Computed values

At the r²SCAN+rVV10 with HSE06 band edges level, ScNiBi (110) grown on K2S (110) shows a VBO (ScNiBi relative to K2S) of 3.37 eV and a CBO (ScNiBi relative to K2S) of 0.22 eV. At the r²SCAN+rVV10 with HSE06 band edges level, Pnma Sr2Ge(001) on R-3m Ba2NF(10-14) shows a VBO (Sr2Ge relative to Ba2NF) of 1.44 eV and a CBO (Sr2Ge relative to Ba2NF) of 0.39 eV. At the DFT-HSE06 level, CuBr (110) grown on CdSiAs2 (110) (remark: this method missed its lab check) shows a VBO (CuBr relative to CdSiAs2) of -0.26 eV and a CBO (CuBr relative to CdSiAs2) of 0.46 eV. According to r²SCAN+rVV10 with HSE06 band edges, monoclinic Al2O3 (100) grown on CdBr2 (0001) [4H polytype] has a VBO (Al2O3 relative to CdBr2) of -0.12 eV and a CBO (Al2O3 relative to CdBr2) of 2.63 eV. At the r²SCAN+rVV10 with HSE06 band edges level, BiAlO3 (11-20) grown on AlP (110) shows a VBO (BiAlO3 relative to AlP) of -1.78 eV. At the r²SCAN+rVV10 with dielectric-dependent hybrid r²SCAN band edges level, F-43m GaSb(110) on I-42d AgAlTe2(110) (remark: not checked against measurements) shows a VBO (GaSb relative to AgAlTe2) of 0.96 eV and a CBO (GaSb relative to AgAlTe2) of -0.76 eV. According to r²SCAN+rVV10 with HSE06 band edges, LiF (100) grown on cubic ZnS (110) has a VBO (LiF relative to ZnS) of -3.80 eV and a CBO (LiF relative to ZnS) of 4.65 eV. According to r²SCAN+rVV10 with HSE06 band edges, MnF2 (101) grown on CuInO2 (01-12) has a VBO (MnF2 relative to CuInO2) of -1.03 eV and a CBO (MnF2 relative to CuInO2) of 2.10 eV. According to r²SCAN+rVV10 with HSE06 band edges, KPrS2 (10-14) grown on Rh2S3 (100) (remark: 4f levels left out) has a VBO (KPrS2 relative to Rh2S3) of -1.21 eV and a CBO (KPrS2 relative to Rh2S3) of 0.72 eV. According to r²SCAN+rVV10, hexagonal CdS (10-10) grown on SnO2 (110) (remark: this method missed its lab check) has a VBO (CdS relative to SnO2) of 0.89 eV and a CBO (CdS relative to SnO2) of 0.71 eV. At the r²SCAN+rVV10 with HSE06 band edges level, Na2PtO2 (011) grown on Ca3BN3 (110) shows a VBO (Na2PtO2 relative to Ca3BN3) of -1.79 eV and a CBO (Na2PtO2 relative to Ca3BN3) of 0.11 eV. According to r²SCAN+rVV10 with HSE06 band edges, CsCuO (010) grown on Zr2N2S (0001) has a VBO (CsCuO relative to Zr2N2S) of 0.77 eV and a CBO (CsCuO relative to Zr2N2S) of 1.52 eV. According to r²SCAN+rVV10 with HSE06 band edges, ZnAl2O4 (111) grown on LiNbO2 (0001) has a VBO (ZnAl2O4 relative to LiNbO2) of -2.76 eV and a CBO (ZnAl2O4 relative to LiNbO2) of 0.92 eV. At the r²SCAN+rVV10 with HSE06 band edges level, C2/c LaNbO4(010) on R-3m RbLaO2(10-14) shows a VBO (LaNbO4 relative to RbLaO2) of -1.23 eV and a CBO (LaNbO4 relative to RbLaO2) of -0.71 eV. According to r²SCAN+rVV10 with HSE06 band edges, I-4 ZnAl2Te4(100) on F-43m GaP(100) has a VBO (ZnAl2Te4 relative to GaP) of 0.03 eV and a CBO (ZnAl2Te4 relative to GaP) of 0.01 eV. According to r²SCAN+rVV10 with HSE06 band edges, CdO (100) grown on InGaO3 (10-12) has a VBO (CdO relative to InGaO3) of 0.76 eV and a CBO (CdO relative to InGaO3) of -1.66 eV. At the r²SCAN+rVV10 with HSE06 band edges level, F-43m AlAs(110) on R-3m RbLaO2(10-14) shows a VBO (AlAs relative to RbLaO2) of 0.99 eV and a CBO (AlAs relative to RbLaO2) of -1.78 eV. According to r²SCAN+rVV10 with HSE06 band edges, I41/amd HfSiO4(100) on I41/amd ZrSiO4(100) has a VBO (HfSiO4 relative to ZrSiO4) of -0.09 eV and a CBO (HfSiO4 relative to ZrSiO4) of 0.71 eV. According to r²SCAN+rVV10 with HSE06 band edges, SrCaSn (100) grown on Sr3P2O8 (0001) has a VBO (SrCaSn relative to Sr3P2O8) of 4.88 eV and a CBO (SrCaSn relative to Sr3P2O8) of -2.03 eV. According to r²SCAN+rVV10 with HSE06 band edges, CdSnAs2 (110) grown on AlInAs2 (112) [zincblende (110)], coincidence cell 2 (remark: not checked against measurements) has a VBO (CdSnAs2 relative to AlInAs2) of 0.28 eV and a CBO (CdSnAs2 relative to AlInAs2) of -0.93 eV. According to r²SCAN+rVV10 with HSE06 band edges, BAs (110) grown on PtP2 (110) has a VBO (BAs relative to PtP2) of 0.63 eV and a CBO (BAs relative to PtP2) of 0.63 eV. At the r²SCAN+rVV10 with HSE06 band edges level, CaTiSiO5 (100) grown on cubic GeTe (111) shows a VBO (CaTiSiO5 relative to GeTe) of -4.05 eV and a CBO (CaTiSiO5 relative to GeTe) of 0.41 eV. At the r²SCAN+rVV10 with HSE06 band edges level, Pn-3m Ag2O(110) on Pbam PbZrO3(100) shows a VBO (Ag2O relative to PbZrO3) of 0.18 eV and a CBO (Ag2O relative to PbZrO3) of -2.33 eV. At the r²SCAN+rVV10 with HSE06 band edges level, I-42d ZnSiAs2(110) on P-4m2 InGaP2(112) [zincblende (110)], fit 3 (remark: not checked against measurements) shows a VBO (ZnSiAs2 relative to InGaP2) of 0.26 eV and a CBO (ZnSiAs2 relative to InGaP2) of 0.17 eV. According to r²SCAN+rVV10 with HSE06 band edges, R-3m AgScO2(0001) on P63/mmc BN(0001) has a VBO (AgScO2 relative to BN) of 2.39 eV and a CBO (AgScO2 relative to BN) of 0.40 eV. According to r²SCAN+rVV10 with HSE06 band edges, InSe (0001) [P63/mmc] grown on SnS2 (0001) has a VBO (InSe relative to SnS2) of 1.58 eV and a CBO (InSe relative to SnS2) of 0.42 eV. According to r²SCAN+rVV10, I-42d ZnSnP2(100) on F-43m ZnSe(100), fit 2 (remark: not checked against measurements) has a VBO (ZnSnP2 relative to ZnSe) of 0.16 eV and a CBO (ZnSnP2 relative to ZnSe) of -0.32 eV. At the r²SCAN+rVV10 with HSE06 band edges level, I4/mcm BaTe2(112) on F-43m ZnSe(110) shows a VBO (BaTe2 relative to ZnSe) of 1.17 eV and a CBO (BaTe2 relative to ZnSe) of -0.10 eV. According to r²SCAN+rVV10 with HSE06 band edges, trigonal Si3N4 (10-10) grown on YFeO3 (001) has a VBO (Si3N4 relative to YFeO3) of 1.26 eV and a CBO (Si3N4 relative to YFeO3) of 3.78 eV. According to r²SCAN+rVV10 with HSE06 band edges, ZnSnSb2 (110) grown on CaB2O4 (101) has a VBO (ZnSnSb2 relative to CaB2O4) of 4.07 eV and a CBO (ZnSnSb2 relative to CaB2O4) of -2.79 eV. According to r²SCAN+rVV10 with HSE06 band edges, F-43m AlP(100) on Fdd2 Ag2O3(010) has a VBO (AlP relative to Ag2O3) of 1.01 eV and a CBO (AlP relative to Ag2O3) of 1.58 eV. According to r²SCAN+rVV10 with HSE06 band edges, SrCN2 (01-12) grown on Lu2Ti2O7 (110) has a VBO (SrCN2 relative to Lu2Ti2O7) of 1.50 eV and a CBO (SrCN2 relative to Lu2Ti2O7) of 1.63 eV.